Simulation summary

Q: What does r2SCAN+rVV10 with HSE06 band edges give for a vacancy on the Rb sublattice in Rb₂CuTaSe₄ (space group Fddd, #70) (in the growth that favours it most) (remark: further charges may be stable)?
A: The energy of defect formation with the Fermi level at the gap centre is 0.17 eV.

Q: What does r2SCAN with HSE06 band edges give for a vacancy on the O sublattice in β-hafnium molybdate (space group C2/c, #15) (site 8f at 0.13 0.46 0.66, in the growth that favours it most) (remark: further charges may be stable)?
A: The energy of defect formation with the Fermi level at the gap centre is 0.15 eV.

Task: estimate the r2SCAN with HSE06 band edges result for As vacancy in Ti2RhIrAs2 (space group Pm) (site 1b at 0.12 0.5 0.88, in the growth that favours it most) (remark: further charges may be stable).
Answer: energy of defect formation with the Fermi level at the gap centre 3.76 eV

Task: estimate the r2SCAN with HSE06 band edges result for S on As's site in Ta4Co5As5 (space group I-4) (site 2c at 0 0.5 0.25, in the growth that favours it most).
Answer: energy of defect formation with the Fermi level at the gap centre 0.96 eV

Task: estimate the r2SCAN with HSE06 band edges result for interstitial Mo in Pr₂MoB₂O₉ (space group P-1, #2) (in the growth that favours it most) (remark: further charges may be stable).
Answer: energy of defect formation with the Fermi level at the gap centre 3.05 eV

Q: What does r2SCAN with HSE06 band edges give for As replacing Ge in GeNb₂O₆ (space group Cc, #9) (in the growth that favours it most) (remark: further charges may be stable)?
A: The energy of defect formation with the Fermi level at the gap centre is 0.47 eV.

Task: estimate the r2SCAN with HSE06 band edges result for an In-on-Cu antisite defect in 2H-copper indium oxide (space group P6₃/mmc, #194) (in the growth that favours it most) (remark: further charges may be stable).
Answer: energy of defect formation with the Fermi level at the gap centre 2.11 eV

Q: What does r2SCAN with HSE06 band edges give for Eu replacing Ga in ordered GaAs₀.₂₅P₀.₇₅ (space group P-43m, #215) (in the growth that favours it most)?
A: The energy of defect formation with the Fermi level at the gap centre is 2.81 eV.

Q: What does r2SCAN+rVV10 with HSE06 band edges give for Sn replacing In in Li₂In₂SiSe₆ (space group Cc, #9) (site 4a at 0.02 0.4 0.31, in the growth that favours it most)?
A: The energy of defect formation with the Fermi level at the gap centre is 0.20 eV.

Q: What does r2SCAN with HSE06 band edges give for a vacancy on the Mg sublattice in normal spinel magnesium orthotitanate (space group Fd-3m, #227) (in the growth that favours it most)?
A: The energy of defect formation with the Fermi level at the gap centre is 1.66 eV.

Task: estimate the r2SCAN with HSE06 band edges result for C on P's site in wurtzite BP (space group P63mc) (in the growth that favours it most).
Answer: energy of defect formation with the Fermi level at the gap centre 1.42 eV

Q: What does r2SCAN with HSE06 band edges give for a vacancy on the O sublattice in Y₃ONS₂ (space group C2/m, #12) (in the growth that favours it most) (remark: further charges may be stable)?
A: The energy of defect formation with the Fermi level at the gap centre is -0.60 eV.

Task: estimate the r2SCAN with HSE06 band edges result for Al on Ca's site in Ca3Al2P4 (space group C2/c) (site 4e at 0 0.1 0.25, in the growth that favours it most).
Answer: energy of defect formation with the Fermi level at the gap centre 1.47 eV

Q: What does r2SCAN with HSE06 band edges give for Mn replacing Mg in double perovskite strontium magnesium molybdate (space group I4/m, #87) (in the growth that favours it most)?
A: The energy of defect formation with the Fermi level at the gap centre is -2.39 eV.

Q: What does r2SCAN+rVV10 with HSE06 band edges give for C on Sb's site in SrCuSb (space group P63/mmc) (in the growth that favours it most)?
A: The energy of defect formation with the Fermi level at the gap centre is 2.88 eV.

Task: estimate the r2SCAN with HSE06 band edges result for S vacancy in Cu2ZnSnS4 (space group Pmn21) (site 4b at 0.24 0.16 0.36, in the growth that favours it most) (remark: further charges may be stable).
Answer: energy of defect formation with the Fermi level at the gap centre 1.12 eV